DFT results

Q: What does HSE06 hybrid DFT give for C19H11BrN2O3 (P-1)?
A: The computed band gap is 3.1 eV.

Q: What does r²SCAN+U give for the nickel iron tin oxide Ni2FeSnO6 (R3)?
A: The computed band-gap energy (incl. SOC) is 0.00 eV.

Task: estimate the r2SCAN meta-GGA result for V5Fe (Cmmm).
Answer: absorptive part of the interband relative permittivity at 0.5 eV 83, absorptive part of the interband relative permittivity at 0.75 eV 48, absorptive part of the interband relative permittivity at 1 eV 43, absorptive part of the interband relative permittivity at 1.25 eV 44, absorptive part of the interband relative permittivity at 1.5 eV 42 and absorptive part of the interband relative permittivity at 2 eV 33

Q: What does r2SCAN meta-GGA give for Au3Ge2Sb2 (C2/m)?
A: The stiffness matrix element C46 is 3.1 GPa.

Q: What does r2SCAN meta-GGA give for RhSF (P3m1)?
A: The r2SCAN band gap without spin-orbit coupling is 1.18 eV.

Task: estimate the HSE06 hybrid DFT result for CsLi2Cl2F (Cmcm).
Answer: computed direct gap Eg^dir 6.83 eV and computed band-gap energy (incl. SOC) 6.80 eV

Q: What does r2SCAN meta-GGA give for CaZr2S4 (Cmcm)?
A: The width of the hyperbolic frequency range is 0.52 eV and the average interband ε₂ between 800 and 2500 nm is 9.6.

Task: estimate the r2SCAN meta-GGA result for the calcium cobalt phosphide CaCo4P2 (P42/mnm).
Answer: CIE 1976 lightness 78, CIE a* 3, CIELAB yellow-blue coordinate b* 1 and C* 3